Computed values

| compound | case | functional | remark | result |
|---|---|---|---|---|
| amorphous SiO2 surface with an OH density of 4.1 nm⁻² | reaction O-H* + Hf(OiPr)4 → O-Hf(OiPr)3* + iPrOH (Hf(OiPr)4 = tetraisopropoxohafnium), slab cell with a surface area of 1.45 nm² | rev-vdW-DF2//r2SCAN+rVV10 | not checked against measurements; one patch of a glass that a learned potential made; the slab has a lower form | ΔE, separated reactants → adsorbed products -1.93 eV; E(separated products) − E(separated reactants) -1.12 eV; desorption energy E_des of the gas-phase product 0.81 eV |
| β-phase Ga2O3(010) surface after hydroxylation, with areal densities of 5.8 nm⁻² for terminal OH and 5.8 nm⁻² for bridging OH | reaction O-H* + ZnCl2 → O-ZnCl* + HCl (first ligand exchange), lateral cell area of 1.37 nm² | HSE06-D3(BJ)//r2SCAN+rVV10 | not checked against measurements | E(separated products) − E(separated reactants) -0.84 eV; ΔE_rxn from the separated reactants to the adsorbed products, prior to desorption -1.28 eV; desorption energy E_des (gaseous product) 0.44 eV |
| CH3NH* dissociation to CH2NH* + H* at the (110) surface of molybdenum | - | rev-vdW-DF2 | not checked against measurements | ΔE_rxn (species adsorbed separately) -0.61 eV |
| the reaction cyclo[C(CHC)CH(O)CHCHCHCH]* + O* → cyclo[C(CHC)CH(O)CCHCHCH]* + OH* on Ru(10-15) | - | optB88-vdW//rev-vdW-DF2 | not checked against measurements | ΔE_rxn (species adsorbed separately) 0.90 eV |
| surface reaction BHOC(CH3)(CHC(CH3)(O))_ads → acac_ads + BH_ads on Co(0001) | acac: acetylacetonate | rev-vdW-DF2 | not checked against measurements | ΔE_rxn (species adsorbed separately) 0.55 eV |
| CH2C* dissociation to CHC* + H* at the (111) surface of iridium | - | optB88-vdW//rev-vdW-DF2 | not checked against measurements | ΔE_rxn (species adsorbed separately) 0.72 eV |
| amorphous MoO3 with 4.1 OH per nm² (a model of molybdenum's native oxide) | reaction O-[C6H11]* + MoCl5 → O-MoCl4* + [C6H11]Cl at a full inhibitor layer of 3-hexyne (bound by hexyne + H* → C6H11*; 2.7 per nm²), less one molecule per cell,, 1.46 nm² cell | optB88-vdW//r2SCAN+rVV10 | not checked against measurements; one patch of a glass that a learned potential made | E(separated products) − E(separated reactants) 0.36 eV |
| MoBr4(a) + Si(a) → MoBr3(a) + SiBr(a) on Mo3Si(110) (Si-terminated) | - | rev-vdW-DF2 | this method puts whole depositions too far uphill | ΔE_rxn (species adsorbed separately) -0.31 eV |
| elementary step Ir(CH2CHCH2)(CO)3* → Ir(CH2CCH2)(CO)3* + H* on the Si-terminated (011) surface of IrSi (axes b < a < c) | - | optB88-vdW//rev-vdW-DF2 | this method puts whole depositions too far uphill | ΔE_rxn (species adsorbed separately) -0.13 eV |
| reaction Ta((CH3)3CN)(N(CH3)2)3* + H* → Ta((CH3)3CN)(N(CH3)2)2* + HN(CH3)2* on Si-terminated TaSi2(10-12) | - | r2SCAN+rVV10//rev-vdW-DF2 | this method puts whole depositions too far uphill | ΔE_rxn (species adsorbed separately) -1.20 eV |
| reaction Al(N(CH3)2)2(Me-amd)* → Al(N(CH3)2)2* + Me-amd* on Al-terminated RuAl(100) | Me-amd: N,N'-dimethylacetamidinate | RPBE//rev-vdW-DF2 | this method puts whole depositions too far uphill | ΔE_rxn (species adsorbed separately) -0.64 eV |
| a-Si3N4 slab terminated by NH2 (4.3 nm⁻²) and NH (4.3 nm⁻²) | reaction phenol → OPh* + H* (by O-H scission, opening one of the surface's Si-N bonds), slab cell with a surface area of 1.16 nm² | r2SCAN+rVV10 | not checked against measurements; its edge-sharing tetrahedra may be unusually reactive; one patch of a glass that a learned potential made; the slab has a lower form | ΔE, separated reactants → adsorbed products -1.45 eV |
| TiSi(210) surface reaction CH3CH* → CH2CH* + H* (Si-terminated slab, cell edges b < c < a) | - | optB88-vdW//rev-vdW-DF2 | not checked against measurements | ΔE_rxn (species adsorbed separately) 0.40 eV |
| the reaction CH3CH2CH* → CH3CH2C* + H* on Si-terminated C54-TiSi2(111) | - | optB88-vdW//rev-vdW-DF2 | not checked against measurements | ΔE_rxn (species adsorbed separately) 0.11 eV |
| the reaction Al(CH3)F2* → Al(CH3)F* + F* on Rh(211) | - | rev-vdW-DF2 | this method puts whole depositions too far uphill | ΔE_rxn (species adsorbed separately) 0.72 eV |
| TaN(10-11) surface reaction Ta(NH3)I5* → Ta(NH2)I5* + H* (ε phase, N-terminated slab) | - | RPBE//rev-vdW-DF2 | this method puts whole depositions too far uphill | ΔE_rxn (species adsorbed separately) -0.97 eV |